Calculations on a surface O atom (bonded to 3 La, and to Si of the adsorbate; 0.4 Å above the adsorbate-free surface's top heavy atom) beside reacted SiMe3Cl (split into C3H9Si (on O) and Cl (on La)) on bare hexagonal La2O3(0001) surface (at a coverage of 0.83/nm²) with r²SCAN+rVV10 (remark: other products may be lower) yield a minimum O–La bond length of 2.56 Å, a largest bonded O–La distance of 2.59 Å and an O(surface)-Si(adsorbate) bond distance of 1.65 Å.